First-principles data

Q: What does r²SCAN give for a Si dangling bond (backed by three O) near the interface of SiO2 on Si(001) (3.1 Å into the amorphous SiO2 from interface 1, total charge 0, reaction: Si• + H2 → Si-H + H) (remark: one path at one site in one model; an end point may not be fully relaxed; the same calculation in HSE06 missed its lab check)?
A: The forward barrier is 0.45 eV.

Q: What does RPBE give for a three-coordinated Si dangling-bond site (neighbours: two Si, one O) near the interface of La-doped HfO2/SiO2 on a Si(001) substrate (0.5 Å into the Si from interface 1, the upper (001) face of Si against SiO2, total charge 0, reaction: Si• + H2 → Si-H + H) (remark: one path at one site in one model; the released atom ends up bonded, not free; may include a change elsewhere in the stack; the same calculation in HSE06 missed its lab check)?
A: The forward barrier is 1.04 eV.

Task: estimate the RPBE result for an O vacancy near the interface of amorphous SiO2 on amorphous InGaZnO4 (2.2 Å into the amorphous InGaZnO4 from interface 1, total charge 0, reaction: the O vacancy + H2 → 2 H on its cations) (remark: one path at one site in one model; may include a change elsewhere in the stack; not checked against measurements).
Answer: forward barrier 0.67 eV, reverse barrier 0.61 eV and reaction energy (final less initial state) 0.06 eV

Task: estimate the HSE result for missing O atom near the interface of amorphous HfO2 with amorphous InGaZnO4 (6.3 Å into the amorphous InGaZnO4 from interface 1, total charge +1, reaction: H in the O vacancy → the vacancy + H on a nearby anion) (remark: one path at one site in one model; not checked against measurements).
Answer: forward barrier 1.34 eV, reverse barrier 1.81 eV and reaction energy (final less initial state) -0.47 eV

Q: What does HISS give for host Hf-O bond close to the interface of an amorphous HfO2 film on amorphous InGaZn4O7 (1.7 Å into the amorphous HfO2 from interface 2, total charge 0, reaction: Hf-O + H2 → Hf-H + H-O) (remark: one path at one site in one model; not checked against measurements)?
A: The forward barrier is 0.41 eV, the reverse barrier is 0.71 eV and the reaction energy (final less initial state) is -0.30 eV.

Q: What does HISS give for a near-interface Si dangling bond with two Si and one O back-bonds at SiO2 on Si-strained Si0.75Ge0.25(001) (0.7 Å into the Si0.75Ge0.25 from interface 2, total charge 0, reaction: Si-H → bare Si + H on a nearby anion) (remark: one path at one site in one model; the same calculation in HSE06 missed its lab check)?
A: The forward barrier is 3.50 eV, the reverse barrier is 0.75 eV and the reaction energy (final less initial state) is 2.74 eV.

Q: What does r²SCAN+rVV10 give for an N dangling bond (backed by two Ga and one Al) near the interface of Si3N4 on the polar faces of Al0.25Ga0.75N (1.0 Å into the Al0.25Ga0.75N from interface 2, the N face, (000-1), of Al0.25Ga0.75N against Si3N4, total charge 0, reaction: N• + H2 → N-H + H) (remark: one path at one site in one model; the bonds that change differ from those named; the released atom ends up bonded, not free; an end point may not be fully relaxed; more than one step, with one saddle converged; the path dips below its start; not checked against measurements)?
A: The forward barrier is 0.33 eV.

Q: What does r²SCAN give for an N vacancy near the interface of Si3N4 on the polar faces of GaN (1.5 Å into the amorphous Si3N4 from interface 1, the Ga face, (0001), of GaN against Si3N4, total charge +2, reaction: H in the N vacancy → the vacancy + H on a nearby anion) (remark: one path at one site in one model; not checked against measurements)?
A: The forward barrier is 1.37 eV, the reverse barrier is 2.14 eV and the reaction energy (final less initial state) is -0.77 eV.

Q: What does RPBE give for host In-O bond close to the interface of an amorphous Al2O3 film on amorphous InGaZn4O7 (2.0 Å into the amorphous InGaZn4O7 from interface 2, total charge 0, reaction: among the atoms of In-O + HF, a step that breaks In-O, Zn-F, Zn-O, Zn-O, O-H and Al-O and forms In-F, Zn-O, Zn-O, Zn-F, O-Al, Al-O and O-H) (remark: one path at one site in one model; a more direct path may be much lower; not checked against measurements)?
A: The forward barrier is 0.21 eV and the reverse barrier is 0.56 eV.

Task: estimate the r²SCAN result for a threefold-coordinated Si atom with one dangling bond and three C neighbours, near the interface between SiO2 and 4H-SiC(11-20) (0.8 Å into the 4H-SiC from interface 2, total charge +1, reaction: Si-H + H in a bond of the channel → bare Si + H2) (remark: one path at one site in one model; an end point may not be fully relaxed; a higher saddle may be missing; more than one step, with one saddle converged; the path dips below its start; the same calculation in HSE06 missed its lab check).
Answer: forward barrier 0.78 eV

Q: What does HSE give for Si dangling bond back-bonded to one Ge, one O and one Si near the interface of HfO2/SiO2 on Si0.75Ge0.25(001) pseudomorphically strained to Si (0.6 Å into the Si0.75Ge0.25 from interface 1, the upper (001) face of Si0.75Ge0.25 against SiO2, total charge 0, reaction: Si-H + HF → Si-F + H2) (remark: one path at one site in one model; more than one step, with one saddle converged; not checked against measurements)?
A: The forward barrier is 0.78 eV and the reverse barrier is 2.32 eV.

Q: What does HSE give for a regular Al-O bond near the interface of Al2O3 on As-terminated In0.5Ga0.5As(001) (1.0 Å into the amorphous Al2O3 from interface 1, the upper As-terminated (001) face of In0.5Ga0.5As against Al2O3, total charge 0, reaction: Al-O + H2 → Al-H + H-O) (remark: one path at one site in one model; the bonds that change differ from those named; not checked against measurements)?
A: The forward barrier is 2.08 eV, the reverse barrier is 0.23 eV and the reaction energy (final less initial state) is 1.85 eV.

Q: What does HSE give for regular network O atom close to the interface of amorphous Al2O3 on amorphous In3GaZn2O8 (5.2 Å into the amorphous Al2O3 from interface 2, total charge +1, reaction: O-H → H on another O, sought towards the channel's middle) (remark: one path at one site in one model; not checked against measurements)?
A: The forward barrier is 0.11 eV, the reverse barrier is 0.14 eV and the reaction energy (final less initial state) is -0.03 eV.

Task: estimate the HSE result for regular network O atom close to the interface of amorphous HfO2 on amorphous InGa3Zn2O8 (0.9 Å into the amorphous HfO2 from interface 2, total charge +1, reaction: O-H → H on another O, sought towards the channel's middle) (remark: one path at one site in one model; the reactants have a lower arrangement; not checked against measurements).
Answer: forward barrier 0.52 eV and reaction energy (final less initial state) -0.20 eV

Q: What does RPBE give for host Zn-O bond close to the interface of an amorphous HfO2 film on amorphous In3GaZn2O8 (0.9 Å into the amorphous HfO2 from interface 1, total charge 0, reaction: Zn-O + H2 → Zn-H + H-O) (remark: one path at one site in one model; the bonds that change differ from those named; not checked against measurements)?
A: The forward barrier is 1.06 eV, the reverse barrier is 0.72 eV and the reaction energy (final less initial state) is 0.34 eV.

Task: estimate the r²SCAN result for a regular near-interface Ge-Ge bond in a nitrided-GeO2/Ge(001) stack (1.1 Å into the Ge from interface 2, total charge +1, reaction: Ge-H-Ge → Ge-Ge + H on a nearby anion) (remark: one path at one site in one model; not checked against measurements).
Answer: forward barrier 1.75 eV

Q: What does HSE give for an O vacancy near the interface of monoclinic HfO2(001) on amorphous SiO2 (0.2 Å into the monoclinic HfO2 from interface 1, total charge 0, reaction: the O vacancy + H2 → 2 H on its cations) (remark: one path at one site in one model; not checked against measurements)?
A: The forward barrier is 0.82 eV, the reverse barrier is 1.70 eV and the reaction energy (final less initial state) is -0.88 eV.

Task: estimate the HISS result for an O vacancy near the interface of amorphous HfO2 on amorphous In2O3 (6.5 Å into the amorphous In2O3 from interface 2, total charge 0, reaction: the O vacancy + H2 → 2 H on its cations) (remark: one path at one site in one model; not checked against measurements).
Answer: forward barrier 0.50 eV, reverse barrier 1.15 eV and reaction energy (final less initial state) -0.65 eV

Task: estimate the HISS result for a missing oxygen atom near the interface of o-Hf0.5Zr0.5O2(100) on a-SiO2 (0.6 Å into the amorphous SiO2 from interface 1, total charge +1, reaction: H in the O vacancy → the vacancy + H on a nearby anion) (remark: one path at one site in one model; not checked against measurements).
Answer: forward barrier 2.51 eV, reverse barrier 0.44 eV and reaction energy (final less initial state) 2.07 eV

Task: estimate the HSE result for a regular As-As bond near the Al2O3/As-terminated GaAs(001) interface (1.0 Å into the GaAs from interface 1, the upper As-terminated (001) face of GaAs against Al2O3, total charge 0, reaction: As-As + H2 → As-H + H-As) (remark: one path at one site in one model; not checked against measurements).
Answer: forward barrier 1.50 eV, reverse barrier 1.01 eV and reaction energy (final less initial state) 0.48 eV

Q: What does HSE give for a Si dangling bond (backed by three Si, a centre of the Pb family) near the interface of Si4O5N2 on (001)-oriented Si (0.9 Å into the Si from interface 1, total charge 0, reaction: Si-H → bare Si + H on a nearby anion) (remark: one path at one site in one model; the bonds that change differ from those named; this method missed its lab check)?
A: The forward barrier is 2.00 eV, the reverse barrier is 0.89 eV and the reaction energy (final less initial state) is 1.11 eV.